Calculated properties

Ni3Cu3Sb2 (P-4m2), Bi substituting for Sb (next to 8 Cu and 4 Ni), 1 in 8; PET-MAD-S 1.6 (machine-learned potential); substitution energy: 0.97 eV